Calculations on Zr2HgAl (I4/mmm, #139) with r2SCAN yield a DOS within ~0.2 eV of EF of 0.712 states/eV per atom, a ⟨vF⟩ of 4.386 10⁵ m/s and an energy per atom referenced to the P4/mmm structure of 38.11 meV per atom.
With PBEsol, we obtain for CuAu2Sn4 (R-3m) a lowest zone-center optical phonon frequency (negative if imaginary) of 38.23 cm-1.
Calculations on Y2CBrCl (Cm, #8) (Cm ordering) with GLLB-SC (remark: doubtful) yield a reciprocal of the direction-averaged inverse hole effective mass of 1.298 m0.
Calculations on Ag2CdSiS2Se2 (C2, #5) with r2SCAN+D3(BJ) yield an electron band mass of 0.17 m0.
With rVV10, we obtain for CrPd8 (I4/mmm, #139) (↑↓↑↓ spin stacking of (001) planes) a total magnetic moment per atom of 0.00 μB/atom.
With r2SCAN, we obtain for Al2ZrTaN4 (P2/m) a calculated VBM–CBM gap of 0.00 eV.
Calculations on V3Co4Ge2Si2 (Immm, #71) with PBEsol yield a volume per atom of 12.2 Å^3/atom.
Calculations on HfCl4 (hafnium tetrachloride) (P2/c, #13) with rVV10 (remark: doubtful) yield a reciprocal of the direction-averaged inverse hole effective mass of 1.528 m0.
With PBEsol+D3, we obtain for C10H10F4N2Zn (P2_1/c, #14) a calculated direct band gap of 2.527 eV.
Calculations on RhCu6Pt (P-6m2, #187) with TPSS (remark: doubtful: it includes the strain energy of another functional's geometry) yield a ΔHf of -0.03 eV/atom.
Calculations on C8H4N2S2 (P21/c) with M08-SO yield a calculated VBM–CBM gap of 6.33 eV.
Calculations on CoAg3 (Pm-3m, #221) with PBEsol (remark: doubtful) yield a total magnetic moment per atom of 0.35 μB/atom.
Calculations on CaPdS2O (Cmcm, #63) with vdW-DF3-opt2 yield a DOS within ~0.2 eV of EF of 0.476 states/eV per atom.
Calculations on AsSeBr (P3m1, #156) with r2SCAN+D3(BJ) yield a strong optical absorption onset E_onset at 10 μm⁻¹ of 1.696 eV, a reflectivity at 589 nm of 40.74 %, an index of refraction n for 589 nm light of 4.329, an Im(ñ) at 589 nm of 0.906, an index of refraction n for 193 nm light of 0.628 and an Im(ñ) at 193 nm of 1.851.
Calculations on ZnSnGePAs (P1, #1) ((001) biaxial strain, ε∥ = +2%, ε⊥ = 0) with PBEsol yield a DOS within ~0.2 eV of EF of 0.035 states/eV per atom, a strain energy of 7.722 meV per atom and a ⟨σ∥⟩ (tension positive) of 2.742 GPa.
With r2SCAN, we obtain for Au3Ni4Si (P4/mmm, #123) (under 9 GPa) a volume per atom of 12.6 Å^3/atom.